Calculated properties

ωB97M-V/SMD//B3LYP-D4 with no outer waters predicts that aqueous [Ga(C6H12NO4)(H2O)2]²⁺ (octahedral, singlet, ligand bound by 2 alcohol OH, 1 amine N and 1 carboxyl O, protonated at coordinated alcohol O ×2; ligand, in any protonation state: bicinate) has a HOMO energy of -10.520 eV, a LUMO energy (may be a diffuse state) of 0.364 eV, a continuum solvation energy of -945.6 kJ/mol and a dipole moment (about the center of mass) of 16.55 D.
ωB97M-V/SMD//B3LYP-D4 with no outer waters gives [Cu(C8H4O4)(H2O)2]− in water (T-shaped, singlet, ligand bound by 1 carboxyl O; ligand, in any protonation state: phthalate) a HOMO energy of -8.425 eV, a LUMO energy (may be a diffuse state) of 0.629 eV, a continuum solvation energy of -370.5 kJ/mol and a dipole moment (about the center of mass) of 11.13 D.
ωB97M-V/SMD//B3LYP-D4 with no outer waters gives the aqueous [Zr(HPO4)(OH)(H2O)4]⁺ ion (pentagonal bipyramidal, singlet, ligand bound by 2 phosphoryl O, protonated at phosphoryl O; ligand, in any protonation state: phosphate) a HOMO energy of -10.729 eV, a LUMO energy (may be a diffuse state) of 0.384 eV, a continuum solvation energy of -583.4 kJ/mol and a dipole moment (about the center of mass) of 31.35 D.
ωB97M-V/SMD//B3LYP-D4 with no outer waters predicts that aqueous [Cu(C4H5NO4)(H2O)2] (square pyramidal, doublet, ligand bound by 1 amine N and 2 carboxyl O; ligand, in any protonation state: L-aspartate) has a HOMO energy of -9.634 eV, a LUMO energy (may be a diffuse state) of -0.579 eV, a continuum solvation energy of -242.8 kJ/mol and a dipole moment of 21.99 D.
ωB97M-V/SMD//B3LYP-D4 with no outer waters predicts that the aqueous [Ca(C6H5O2)(H2O)5]⁺ ion (pentagonal bipyramidal, singlet, ligand bound by 1 phenolic O and 1 phenolic OH, protonated at coordinated phenolic O; ligand, in any protonation state: catecholate) has a HOMO energy of -7.622 eV, a LUMO energy (may be a diffuse state) of 0.404 eV, a continuum solvation energy of -327.1 kJ/mol and a dipole moment (about the center of mass) of 17.72 D.
ωB97M-V/SMD//B3LYP-D4 with no outer waters gives the [Ni(NH3)4(H2O)2]3+ cation in aqueous media (octahedral, spin multiplicity 2) a HOMO energy of -11.712 eV, a LUMO energy (may be a diffuse state) of -2.386 eV, a continuum solvation energy of -1889.0 kJ/mol and a dipole moment (about the center of mass) of 2.69 D.
ωB97M-V/SMD//B3LYP-D4 with no outer waters predicts that the aqueous [Ba(H2O)9]²⁺ ion (tricapped trigonal prismatic, singlet) has a HOMO energy of -11.929 eV, a LUMO energy (may be a diffuse state) of 0.195 eV, a continuum solvation energy of -777.5 kJ/mol and a dipole moment (about the center of mass) of 3.70 D.